DFT results

r2SCAN meta-GGA gives the (11-20) surface of BaGa4Sn (P3m1) (7.1 Å film) (remark: doubtful) a work function of 3.24 eV.
DFT (PBE) gives a (100) film of NbAl3 (about 8 Å thick, with Ni for the outermost Al) a work function of 3.94 eV.
DFT (PBEsol) predicts that a (0 1 0) slab of Fe-Pd-Ni compound FePdNi (#44) (7.0 Å thick) has a work function of 4.65 eV.
HSE06 hybrid DFT gives a thin film exposing the (010) face of Pt-Au-Sn compound PtAuSn₈ (~12 Å thick, indexed on the ordered crystal's axes) (remark: doubtful: this k-mesh is coarse for a metal) a work function of 4.20 eV.